Q: What does hybrid DFT (HSE06) give for W on the Si site in 3C-silicon carbide?
A: The emission FWHM at 300 K for hole capture in charge state +1 is 0.43 eV.

Task: estimate the hybrid DFT (HSE06) result for Re on Si's site in β-Si3N4 (P63/m).
Answer: emission FWHM at 300 K for hole capture in charge state -1 0.60 eV

Task: estimate the DD-RSH-CAM result for vanadium on the Zr site in polar orthorhombic zirconium dioxide (remark: this method missed its lab check on levels).
Answer: emission FWHM at 300 K for electron capture in charge state 0 0.91 eV

Q: What does hybrid DFT (HSE06) give for Mg on the Y site in YAG garnet (remark: a charge may not be stable; not checked against measurements)?
A: The emission FWHM at 300 K for electron capture in charge state 0 is 0.77 eV.

Task: estimate the DD-RSH-CAM result for Br on the Ge site in zinc-blende GeSi (F$\bar{4}$3m, no. 216) (remark: a lower state may be missing; a charge may not be stable).
Answer: emission FWHM at 300 K for hole capture in charge state 0 0.25 eV

Task: estimate the DD-RSH-CAM result for a Ti interstitial defect in aluminum arsenide (remark: a lower state may be missing; this method missed its lab check on levels).
Answer: emission FWHM at 300 K for electron capture in charge state +2 0.24 eV

Task: estimate the hybrid DFT (HSE06) result for Cr on the Sc site in monoclinic Al$_7$N$_8$Sc (Cm, no. 8) (atomically ordered alloy) (remark: this method missed its lab check on levels).
Answer: emission FWHM at 300 K for hole capture in charge state 0 0.66 eV

Task: estimate the DD-RSH-CAM result for a Mg interstitial defect in h-boron nitride (remark: a lower state may be missing; the carriers may be the host's own; this method missed its lab check on levels).
Answer: emission FWHM at 300 K for hole capture in charge state +1 0.92 eV

Task: estimate the hybrid DFT (HSE06) result for Si on the S site in molybdenite (molybdenum disulphide) (P6$_3$/mmc, no. 194) (remark: not converged with the cell's size).
Answer: emission FWHM at 300 K for electron capture in charge state 0 0.19 eV

Task: estimate the hybrid DFT (HSE06) result for Co on the Al site in monoclinic Al$_7$GaN$_8$ (Cm, no. 8) (atomically ordered alloy, substitution at the 2a Wyckoff site, 4 neighbouring N atoms, average site–N distance 1.90 Å) (remark: this method missed its lab check on levels).
Answer: emission FWHM at 300 K for electron capture in charge state 0 0.58 eV

Task: estimate the hybrid DFT (HSE06) result for interstitial Ar in wurtzite GaN (P63mc) (remark: the carriers may be the host's own; a lower state may be missing; this method missed its lab check on levels).
Answer: emission FWHM at 300 K for electron capture in charge state +1 0.67 eV

Q: What does DD-RSH-CAM give for interstitial K in rutile TiO2 (P42/mnm) (remark: a lower state may be missing; this method missed its lab check on levels)?
A: The emission FWHM at 300 K for hole capture in charge state 0 is 0.70 eV.

Task: estimate the DD-RSH-CAM result for Mn on the Ga site in α-gallium(III) oxide (remark: this method missed its lab check on levels).
Answer: emission FWHM at 300 K for electron capture in charge state +1 0.86 eV

Q: What does DD-RSH-CAM give for Mo on the Hf site in o-hafnia (Pca2$_1$, no. 29)?
A: The emission FWHM at 300 K for electron capture in charge state +1 is 0.73 eV.

Q: What does DD-RSH-CAM give for interstitial Ta in AlSb (F-43m) (remark: a lower state may be missing; this method missed its lab check on levels)?
A: The emission FWHM at 300 K for hole capture in charge state 0 is 0.21 eV.

Q: What does DD-RSH-CAM give for substitutional O in diamond (carbon)?
A: The emission FWHM at 300 K for electron capture in charge state +1 is 0.54 eV.

Task: estimate the DD-RSH-CAM result for Be on the Al site in magnesium aluminate spinel (remark: a lower state may be missing; this method missed its lab check on levels).
Answer: emission FWHM at 300 K for electron capture in charge state 0 0.85 eV

Q: What does hybrid DFT (HSE06) give for vanadium on the Si site in sinoite (disilicon dinitride oxide) (remark: this method missed its lab check on levels)?
A: The emission FWHM at 300 K for hole capture in charge state -1 is 0.75 eV.

Q: What does DD-RSH-CAM give for an Ag interstitial defect in rhombohedral indium gallium zinc oxide (R3m, no. 160) (remark: a lower state may be missing; this method missed its lab check on levels)?
A: The emission FWHM at 300 K for electron capture in charge state +2 is 0.69 eV.

Task: estimate the DD-RSH-CAM result for Y on B's site in zinc-blende BP (F-43m).
Answer: emission FWHM at 300 K for electron capture in charge state +1 0.23 eV

Q: What does hybrid DFT (HSE06) give for a Mn interstitial defect in silicon (remark: a lower state may be missing; this method missed its lab check on levels)?
A: The emission FWHM at 300 K for electron capture in charge state +2 is 0.17 eV.

Task: estimate the DD-RSH-CAM result for Ta on B's site in Al7BN8 (Cm) (an ordered alloy).
Answer: emission FWHM at 300 K for hole capture in charge state +1 0.68 eV

Task: estimate the hybrid DFT (HSE06) result for a Ni interstitial defect in 2H-tungsten disulfide (remark: a lower state may be missing; this method missed its lab check on levels).
Answer: emission FWHM at 300 K for electron capture in charge state +1 0.23 eV

Task: estimate the hybrid DFT (HSE06) result for Y on the Sn site in rutile tin dioxide (remark: a lower state may be missing; not checked against measurements).
Answer: emission FWHM at 300 K for electron capture in charge state 0 0.69 eV